vdW-DF3-opt2 gives a 2D sheet of ordered InSiTe0.5S2.5 (remark: doubtful: it includes the strain energy of another functional's geometry) an energy of mixing from InSiTe3 and InSiS3 as such sheets of 12.09 meV/atom.
vdW-DF3-opt2 gives a 2D sheet of InSiTeS2 (remark: doubtful: it includes the strain energy of another functional's geometry) an energy of mixing from InSiTe3 and InSiS3 as such sheets of 8.139 meV/atom.